Calculated properties

With r2SCAN+SOC, we obtain for Pb₂Ge₃C (Cm) a density of states within about 0.2 eV of the Fermi level of 0.111 states/eV per atom.
With WC, we obtain for TaMo₄CN₄ (P3m1) a density of states within about 0.2 eV of the Fermi level of 0.394 states/eV per atom.
With DFT-PBEsol, we obtain for NiB (Cmcm) a density of states within about 0.2 eV of the Fermi level of 0.285 states/eV per atom, a mean Fermi velocity of 4.780 10⁵ m/s, a Drude plasma energy (mean over directions) of 4.960 eV and a resistivity times mean free path, ρλ (mean over directions) of 10.80 10⁻¹⁶ Ω m².
Calculations on YNbP₂ (R-3m) with DFT-r2SCAN yield a density of states within about 0.2 eV of the Fermi level of 0.365 states/eV per atom, a mean Fermi velocity of 4.603 10⁵ m/s, a Drude plasma energy (mean over directions) of 3.503 eV, a Drude plasma energy (in the basal plane) of 3.720 eV, a Drude plasma energy (along c) of 3.022 eV and a resistivity times mean free path, ρλ (mean over directions) of 19.97 10⁻¹⁶ Ω m².